{"compound": "monoclinic Ga₂O₃", "system": "substitutional sulfur on the oxygen site adjacent to substitutional zinc on the gallium site (S_O–Zn_Ga), charge -1, on the O site with 3 Ga at 1.84 to 1.94 Å and the Ga site with 4 O at 1.84 to 1.87 Å, atom: Ga with 5 O at 1.94 to 2.13 Å and 1 S at 2.25 Å, 2.3 Å from the defect", "method": "r2SCAN ΔSCF", "remark": "such values missed their lab check, which had only other elements", "core-level Ga 2p binding-energy shift (relative to the same site in the perfect crystal) [eV]": -0.38, "core-level Ga 2p binding-energy shift (relative to the mean over Ga's sites in the perfect crystal) [eV]": -0.43, "initial-state part of the Ga 2p shift (relative to the same site in the perfect crystal) [eV]": -0.15, "final-state (screening) part of the Ga 2p shift (relative to the same site in the perfect crystal) [eV]": -0.23}
{"compound": "non-crystalline In–Ga–Zn oxide with [In]:[Ga]:[Zn] = 1:4:1", "system": "Ga atom (neighbours O at 1.84, 1.88, 1.94 and 1.94 Å; nearest metal Ga at 3.17 Å; 1.95 Å from the defect) at an O vacancy (charge +2; the missing O was bonded to 2 Ga and 2 Zn; nearest metals Ga at 2.0 Å, Zn at 2.4 Å, Ga at 2.8 Å, Zn at 2.9 Å and Zn at 3.3 Å)", "method": "r2SCAN ΔSCF", "remark": "not checked against measurements; a learned potential made the glass; without the cell's charged background, about 0.2 eV higher per unit of positive charge", "core-level Ga 2p binding-energy shift (relative to its element's mean in the defect-free film) [eV]": 0.78}
{"compound": "amorphous indium-gallium oxide (1:5 In:Ga)", "system": "Ga atom (with a share of the trapped electrons; neighbours O at 1.85, 1.91 and 1.98 Å; nearest metal Ga at 2.44 Å; 4.99 Å from the defect) at interstitial H (charge -1; as a hydroxyl; nearest metals Ga at 2.6 Å, Ga at 2.6 Å, Ga at 2.7 Å, Ga at 2.8 Å and Ga at 3.0 Å)", "method": "HSE06 ΔSCF on r2SCAN geometries", "remark": "not checked against measurements; a learned potential made the glass; metals trap two of the electrons, and in HSE06 such forms are almost never as stable as charge +1; includes a lasting rearrangement of the glass; without the cell's charged background, about 0.2 eV higher per unit of positive charge", "core-level Ga 2p binding-energy shift (relative to its element's mean in the defect-free film) [eV]": -0.10}
{"compound": "amorphous Ga-Zn oxide (Ga:Zn = 5:1)", "system": "Ga atom (neighbours O at 1.95, 1.98, 2.07, 2.12 and 2.13 Å; H at 1.71 Å; nearest metal Ga at 2.69 Å; 1.71 Å from the defect) at an O vacancy holding two H (charge 0; as two H on metals; the missing O was bonded to 3 Ga; nearest metals Ga at 1.7 Å, Ga at 1.9 Å, Ga at 2.1 Å, Zn at 2.9 Å and Ga at 3.0 Å)", "method": "r2SCAN ΔSCF", "remark": "not checked against measurements; a learned potential made the glass", "core-level Ga 2p binding-energy shift (relative to its element's mean in the defect-free film) [eV]": -0.22}
{"compound": "amorphous gallium-zinc oxide (2:1 Ga:Zn)", "system": "nearest metal to an H on metal at an O vacancy holding two H (charge 0)", "method": "LAK ΔSCF on r2SCAN geometries", "remark": "not checked against measurements; a learned potential made the glass", "core-level Ga 2p binding-energy shift (relative to its element's mean in the defect-free film, mean over 15 sites where that is Ga) [eV]": -0.08, "core-level Ga 2p binding-energy shift (relative to its element's mean in the defect-free film, lowest of 15 sites where that is Ga) [eV]": -0.72, "core-level Ga 2p binding-energy shift (relative to its element's mean in the defect-free film, highest of 15 sites where that is Ga) [eV]": 0.42, "scatter (1σ) of the core-level Ga 2p binding-energy shift (over 15 sites where that is Ga) [eV]": 0.34}
{"compound": "InGaZnO₄ in a low-density amorphous state at 4.75 g/cm³", "system": "nearest metal to an H on metal at an O vacancy holding two H (charge 0)", "method": "HSE06 ΔSCF on r2SCAN geometries", "remark": "not checked against measurements; a learned potential made the glass; some sites include a lasting rearrangement of the glass", "core-level Ga 2p binding-energy shift (relative to its element's mean in the defect-free film, mean over 8 sites where that is Ga) [eV]": 0.01, "core-level Ga 2p binding-energy shift (relative to its element's mean in the defect-free film, lowest of 8 sites where that is Ga) [eV]": -0.25, "core-level Ga 2p binding-energy shift (relative to its element's mean in the defect-free film, highest of 8 sites where that is Ga) [eV]": 0.30, "scatter (1σ) of the core-level Ga 2p binding-energy shift (over 8 sites where that is Ga) [eV]": 0.20, "core-level In 3d binding-energy shift (relative to its element's mean in the defect-free film, mean over 6 sites where that is In) [eV]": 0.11, "core-level In 3d binding-energy shift (relative to its element's mean in the defect-free film, lowest of 6 sites where that is In) [eV]": -0.16}